Simulation summary

| crystal | system | method | remark | result |
|---|---|---|---|---|
| amorphous Ta2O5 | reaction Ta-O + CH3OH → Ta-OCH3 + H-O of one molecule with one Ta-O bond, at one 1.9 Å bond picked for a low transition state, with the attacked Ta bonded to 6 O, and the leaving O to 2 Ta at an angle of 130° to the bond | PBE0-D3(BJ) on r2SCAN+rVV10 geometries | barely checked against measurements; a learned potential made the glass; other bonds change too; probably about 0.2 eV too low, to judge by coupled cluster on molecules; the search is unsure in glasses with a metal; the attacked bond doesn't fully break | E(TS) − E(free molecule) − E(empty glass) 0.16 eV; ETS − E(lowest state of the molecule beside the bond) 0.36 eV |
| a single Pd adatom on bare wurtzite ZnO(10-10) | - | r2SCAN+rVV10 | this method missed its lab check on metal adatoms | E_ads (vs. isolated atom, negative = bound) -2.223 eV |